{"formula": "Ru(0001) (clean surface)", "case": "surface Ru atom (bonded to 9 Ru, and to S of the adsorbate; level with the adsorbate-free surface's top heavy atom; one of 2 alike) beside reacted HexSH (split into C6H13S (on Ru) and H (on Ru)), coverage 0.99 per nm²", "xc": "PBEsol ΔSCF on r2SCAN+rVV10 geometries", "remark": "its lab check passed, but had no case like this; other products may be lower", "Fermi-referenced Ru 3d5/2 XPS binding energy calibrated to a single measured peak [eV]": 279.73, "Ru 3d5/2 binding energy shift relative to the substrate peak [eV]": -0.26}